Calculated properties

crystal; symmetry; case; theory; result
trigonal ZrTaC2; P-3m1; -; PBEsol; volume per atom 11.8 Å³/atom
orthorhombic TaPt2Cu; Pmmm; -; r²SCAN; "mass per unit volume 17.73 g cm⁻³; average nearest-neighbour interatomic distance 2.719 Å; cell parameter a 2.805 Å; unit-cell edge length b 3.809 Å; c 5.562 Å; mean bond length between the Ta site and its 12 nearest neighbours 2.775 Å"
triclinic ordered AlTe0.75Se0.25At; P1; at 0.5 GPa; r2SCAN+D3(BJ); lowest zone-centre optic mode frequency (negative when imaginary) 24.72 cm^-1
WN; P-62m; -; r²SCAN; "density of states N(E) averaged over approximately E_F ± 0.2 eV 0.780 states/eV per atom; polarization-averaged intraband plasma energy 5.134 eV; in-plane Drude plasma frequency 5.049 eV; intraband plasma frequency ω_p (E ∥ c) 5.300 eV; ρ_0λ averaged over transport directions 7.680 10⁻¹⁶ Ω m²; resistivity–mean free path product in the basal plane 9.050 10⁻¹⁶ Ω m²"
tetragonal RbK2ReO4; I-4; +0.8% biaxial strain in the (001) plane; r²SCAN; "E_strained − E_unstrained 0.567 meV atom⁻¹; ⟨σ_∥⟩ (tension positive) 0.582 GPa"
trigonal barium disilicide; -; -0.75% biaxial strain in the (10-10) plane; PBEsol; lowest zone-centre optic mode frequency (negative when imaginary) 146.1 cm^-1
Ta3CN2; Cm; -; r²SCAN; "density of states N(E) averaged over approximately E_F ± 0.2 eV 0.456 states/eV per atom; polarization-averaged intraband plasma energy 4.028 eV; ρ_0λ averaged over transport directions 12.89 10⁻¹⁶ Ω m²"
orthorhombic Zr4RuCu; Cmmm; -1% biaxial strain in the (100) plane; HSE06; "density of states N(E) averaged over approximately E_F ± 0.2 eV 0.497 states/eV per atom; E_strained − E_unstrained 2.618 meV atom⁻¹; ⟨σ_∥⟩ (tension positive) -2.164 GPa"